DFT results

- H2S adsorbed on bare zinc-blende ZnS(110), coverage 0.82 per nm², intact: r2SCAN+rVV10 shortest bond from adsorbate S to surface Zn 2.46 Å, shortest hydrogen bond (S-H···S, from the adsorbate's H to the acceptor) 2.46 Å, largest change in S-H bond length on adsorption 0.019 Å